Computed values

formula; symmetry; case; functional; p-type Seebeck coefficient S (CRTA, p = 10²¹ cm⁻³, T = 600 K) [μV/K]; hole conductivity effective mass at p = 10²¹ cm⁻³ and 600 K [m_0]; complexity factor Nv*K* for p-type doping of 10²¹ carriers/cm³ at 600 K; p-type power factor maximised over carrier concentration at 600 K for a 10 fs scattering time [μW/(cm K²)]; best-axis power factor S²σ at optimal hole doping at 600 K for a relaxation time of 10 fs [μW/(cm K²)]; ratio of the maximum p-type power factor along the best axis to the worst-axis power factor at the same carrier concentration and 600 K
K3SbTe3; P213; temperature: 600, bands: hse06, doping: 21; Boltzmann transport at a constant relaxation time (r2SCAN's bands fitted to HSE06's, with spin-orbit coupling); 120; 7.56; 0.2; 7.0; 7.0; 1.0